Computed values

When Zr6GaTe2 in P-62m is calculated with r²SCAN, the bulk modulus B is 117 GPa.
We ran r²SCAN on Ge$_{15}$Hf$_{24}$V in Imm2 and found that its bulk modulus B is 140 GPa.
We ran r²SCAN+rVV10 on AgCuSnTe$_3$ in Cc and found that its bulk modulus B is 49 GPa.
We ran r²SCAN+U on MnO$_9$Sr$_3$Ti$_2$ in P$\bar{3}$m1 and found that its bulk modulus B is 188 GPa.
When Ba2PdCu in R3m is calculated with r²SCAN, the bulk modulus B is 18 GPa.
We ran r²SCAN on WSiO5 in Pnma and found that its bulk modulus B is 166 GPa.
We ran r²SCAN on Mg$_5$Tc$_2$ in I4/mmm and found that its bulk modulus B is 60 GPa.
We ran r²SCAN on B$_6$Ca$_2$Ni$_{21}$ in Fm$\bar{3}$m and found that its bulk modulus B is 200 GPa.
We ran r²SCAN on Hf$_7$O$_{32}$PdZr$_8$ in P1 and found that its bulk modulus B is 195 GPa.
We ran r²SCAN on Dy$_2$NbO$_7$Sc in Imma and found that its bulk modulus B is 183 GPa.
We ran r²SCAN on Bi$_2$Mo$_3$O$_{12}$ (dibismuth trimolybdenum dodecaoxide) in P2$_1$/c and found that its bulk modulus B is 53 GPa.
When B$_2$Gd$_2$GeO$_8$ in P2$_1$/c is calculated with r²SCAN, the bulk modulus B is 137 GPa.
We ran r²SCAN on GdNi2Al3 in P6/mmm and found that its bulk modulus B is 121 GPa.
When Li$_2$P$_2$Sr in I4/mmm is calculated with r²SCAN, the bulk modulus B is 51 GPa.
We ran r²SCAN on Ca$_4$Pd$_4$Si$_3$ in C2/c and found that its bulk modulus B is 79 GPa.
When LaGeBO5 in P31 is calculated with r²SCAN+rVV10, the bulk modulus B is 145 GPa.
When Fe$_2$(CH$_4$N$_2$S)$_2$(NO)$_4$(S$_2$O$_3$) in P$\bar{1}$ is calculated with r²SCAN+rVV10, the bulk modulus B is 17 GPa.
We ran r²SCAN+U+rVV10 on PbCuF6 in P-1 and found that its bulk modulus B is 39 GPa.
When AlFe$_2$Y in Pmma is calculated with r²SCAN, the bulk modulus B is 90 GPa.
We ran r²SCAN on Hg$_5$Lu in Cmmm and found that its bulk modulus B is 57 GPa.
We ran r²SCAN on Al$_2$Mg$_5$ in Ibam and found that its bulk modulus B is 48 GPa.
We ran r²SCAN on GaIn$_2$P$_3$ in I$\bar{4}$m2 and found that its bulk modulus B is 74 GPa.
We ran r²SCAN on Ge$_{53}$Mn in F$\bar{4}$3m and found that its bulk modulus B is 69 GPa.
When O$_8$Pb$_2$Zr$_3$ in C2/m is calculated with r²SCAN, the bulk modulus B is 70 GPa.